First-principles data

tetragonal lutetium cobalt germanide LuCo2Ge2 (I4/mmm, no. 139), Lu-site Ta, 1 of 5 replaced by r2SCAN meta-GGA => substitution energy 2.75 eV
triclinic Hf-Zr-Sc-Al compound Hf4ZrSc3Al12 (P1, no. 1) by vdW-DF3-opt2 (remark: doubtful: it includes the strain energy of another functional's geometry) => energy of mixing from HfZrAl3 and HfScAl3 in the C2 structure 4.640 meV/atom
orthorhombic lanthanum ruthenium nickel arsenide La2RuNi3As4 (C222, no. 21), As-site Ga (site 2 of 3), 1 of 12 replaced by HSE06 hybrid DFT (remark: doubtful: it includes the strain energy of another functional's geometry) => substitution energy 0.31 eV
triclinic Pb7STe6 (P-1, no. 2), Pb-site Na (site 4 of 4), 1 of 14 replaced by MACE-MPA-0 (machine-learned potential) => substitution energy -0.73 eV
(010)-oriented monoclinic calcium chromium niobium oxide Ca2CrNbO6 surface (P21/c, no. 14), d_slab = 8.2 Å by HSE12 (remark: not the ground state) => net magnetic moment 0.30 μB/atom
La4AlInO (I4mm) by HSE06 hybrid DFT => density of states within about 0.4 eV of the Fermi level 0.509 states/eV per atom, shear modulus (Hill average) 27.80 GPa, Young's modulus (Hill average) 71.17 GPa, highest zone-centre vibration of the computed cell 328.5 cm⁻¹, energy of mixing from La4Al2O and La4In2O in the I4/mmm structure -6.821 meV/atom, Poisson's ratio (Hill average) 0.280
CdZnTe2 (I-42d) by DFT (PBEsol) => formation energy -0.39 eV/atom
tetragonal scandium indium oxide Sc4In2O (I4/mmm, no. 139), neutral Sc-on-In antisite defect, vs. pure elements, 35 atoms/cell by HSE06 hybrid DFT (remark: doubtful: it includes the strain energy of another functional's geometry) => formation energy 3.02 eV
rhombohedral Zn2HfSiO6 (R3, no. 146) by AK13 => hole mass (harmonic mean over directions) 3.005 m_e
cubic cesium indium chromium iodide Cs2InCrI6 (Fm-3m, no. 225) by PBEsol+DMFT (remark: not the ground state) => largest lasting moment of a d shell in the paramagnet 3.716 μB, largest instantaneous moment of a d shell 3.873 μB
tetragonal Ca-Y-Ag compound CaY3Ag4 (P4/mmm, no. 123) by SOGGA => density of states within about 0.4 eV of the Fermi level 0.739 states/eV per atom
cubic V-Rh-Pd compound V6RhPd (Pm-3, no. 200) by DFT-LDA => density of states within about 0.4 eV of the Fermi level 1.189 states/eV per atom